DFT results

V2MoTe6 (#12), +1.5% uniaxial strain along [100], other dimensions held; r2SCAN (remark: doubtful); density of states within about 0.2 eV of the Fermi level 0.353 states/eV per atom
Cd2Hg3S2Se3 (#8), -1.2% biaxial strain in the (100) plane; HSE06; calculated band gap 0.63 eV
Ag2CdS2 (P21/c); PET-OMAD-S (machine-learned potential) (remark: without LO-TO splitting); top optical phonon 323 cm⁻¹
SbAs3Se6 (#11); PET-OMat-S+D3(BJ) (machine-learned potential); energy of formation -0.14 eV per atom
RbAsH4 (#5); DSH; calculated band gap 3.88 eV
ZrNi2Sb (#225); SevenNet-0 (machine-learned potential); volume 15.8 Å³ per atom
double perovskite Ba2MgMoO6; PBEsol; median energy of the optical transitions 7.663 eV
La4Ni3O8 (#139); PBEsol; calculated band gap 0.00 eV
Ca2PtAu (#38), +1.2% uniaxial strain along [100]; PBEsol; volume 23.3 Å³ per atom
Ti3Cr2C2N3 (I4mm); PET-OMat-S (machine-learned potential); lowest optical phonon at the zone centre (negative if imaginary) 74.92 cm⁻¹
alpha-Y2Si2O7, -1% uniaxial strain along [001]; PET-OMAD-S (machine-learned potential); energy relative to the unstrained cell 0.522 meV/atom; uniaxial stress, positive in tension -1.375 GPa
Ti2Al3Co3 (#166); BEEF-vdW; energy of formation -0.33 eV per atom
Cu8Ga (#139); SCAN+rVV10 (remark: doubtful: it includes the strain energy of another functional's geometry); energy of formation -0.05 eV per atom
Sr2OTe (#129); PBEsol; mean electron mass 0.34 electron masses
NbZrW2C4 (#2); HSE06; density of states within about 0.4 eV of the Fermi level 0.298 states/eV per atom
MnTaMoIr (#215); rVV10; calculated band gap 0.00 eV
MgCdC2N4 (R-3m); PBEsol; hole mass (harmonic mean over directions) 1.192 m_e; shear modulus (Hill average) 24.26 GPa; Young's modulus (Hill average) 67.31 GPa; elastic constant C11 125.6 GPa; elastic constant C12 54.76 GPa
Fe2Rh5Cu (#139); LDA; net moment 0.00 μB per atom
Sc2ZnCoGa4 (#38); MACE-MPA-0 (machine-learned potential) (remark: without LO-TO splitting); top optical phonon 241 cm⁻¹
Cr2W5 (C2/m), -2.4% biaxial strain in the (010) plane; r2SCAN; volume 14.3 Å³ per atom
Al4Sb3Se (#65); BEEF-vdW; calculated band gap 0.00 eV
Ti3ZrC3 (#63), on the lattice of Ti3VC3; SOGGA; density of states within about 0.4 eV of the Fermi level 0.393 states/eV per atom
AgGa2S3Br (Cm); LDA (remark: doubtful); hole mass (harmonic mean over directions) 1.045 m_e
Pd8TeS (#81), +4.5% shear strain between [110] and [001]; TM; density of states within about 0.2 eV of the Fermi level 0.493 states/eV per atom
Sn2BO3Br (#150), on the lattice of Pb2BO3Br; HSE06; calculated smallest direct gap 3.709 eV; shear modulus (Hill average) 12.24 GPa; Young's modulus (Hill average) 31.64 GPa; elastic constant C11 63.10 GPa; elastic constant C12 35.17 GPa; elastic constant C13 7.19 GPa
NbCrIr6 (#123); SevenNet-l3i5 (machine-learned potential) (remark: without LO-TO splitting); top optical phonon 249 cm⁻¹
Pd5AuBi4 (Immm), at 6 GPa; PET-OMat-S (machine-learned potential); volume 20.6 Å³ per atom
Ti3Te4 (#148); PBEsol; volume 27.0 Å³ per atom
Os4Pt5 (#139); HSE06; volume 14.6 Å³ per atom
PbMgSSe (#160); HSE06; calculated smallest direct gap 1.465 eV
LiICl2 (#194), at 1 GPa; TASK; onset of strong absorption (10 per μm) 4.205 eV; reflectance at 589 nm 11.12 %; refractive index at 589 nm 2.000; extinction coefficient at 589 nm 0.012; refractive index at 193 nm 1.067; extinction coefficient at 193 nm 0.422
BaCaZrTiO6 (P4mm), on the lattice of BaPbZrTiO6; PBEsol; calculated band gap 1.59 eV